Computed values

We ran PET-OMat-S (machine-learned potential) on Al4Ru2CoCu (Amm2) and found that its bulk modulus B0 is 169 GPa.

When Ba3MnBi2O9 (P-3m1) is calculated with PBEsol, the bulk modulus B0 is 134 GPa.

When Ti7Ni (Im-3m) is calculated with PET-OMat-S (machine-learned potential), the bulk modulus B0 is 107 GPa.

We ran SevenNet-l3i5 (machine-learned potential) on ScYSe3 (P21/m) and found that its bulk modulus B0 is 35 GPa.

When CeIrCoSi2 (F222) is calculated with MACE-MPA-0 (machine-learned potential), the bulk modulus B0 is 144 GPa.

When ordered Mg0.25Zn0.25Hg0.5Se0.25Te0.75 (Aem2) is calculated with PET-OMat-S (machine-learned potential), the bulk modulus B0 is 37 GPa.

We ran r2SCAN on KAuH3 (I4/mmm) and found that its bulk modulus B0 is 19 GPa.

We ran PBEsol on Y2S3 (P21/m) (on the lattice of Bi2S3) and found that its bulk modulus B0 is 21 GPa.

When C16H22Br6F2Sb2Sn (P-1) is calculated with HSE06+D3(BJ), the bulk modulus B0 is 9 GPa.

We ran MACE-MPA-0 (machine-learned potential) on BeGeN2 (I-42d) and found that its bulk modulus B0 is 198 GPa.

We ran PET-OMat-S (machine-learned potential) on Nb3Mo2Cu (P4/mmm) and found that its bulk modulus B0 is 189 GPa.

When ZrSnSe2Te2 (P2/m) is calculated with r2SCAN+rVV10, the bulk modulus B0 is 28 GPa.

When MgAlSc8Cd2Zn4 (P2/m) is calculated with MACE-MPA-0 (machine-learned potential), the bulk modulus B0 is 61 GPa.

We ran PET-OMat-S (machine-learned potential) on Co5Pt6 (Immm) and found that its bulk modulus B0 is 151 GPa.

We ran PET-MAD-S 1.6 (machine-learned potential) on Hf2C (P-3m1) (on the lattice of Ta2C) and found that its bulk modulus B0 is 219 GPa.

When CrFe4Rh (F-43m) is calculated with r2SCAN (remark: doubtful), the bulk modulus B0 is 181 GPa.